Calculated properties

r²SCAN run on Cs3RbF8 (Immm) finished: mean distance from Rb to its 2 nearest neighbours = 2.630 Å